Computed values

Formula	Space group	Case	Method	Remark	Ionization potential (IP) [eV]
Al3As2InP2 (010)	Cm, No. 8	6.0-Å-thick slab	DFT-PBEsol	-	5.4
Hf3ZrTiSe10	Cm	sheet, 2 layers	rVV10	-	5.6
GaInPSb (100)	Pmm2, No. 25	6.3-Å-thick slab	sX-LDA	-	4.8
NbS2H	-	P substituting for S in a sheet, 1 in 18	DFT (r2SCAN)	doubtful	6.8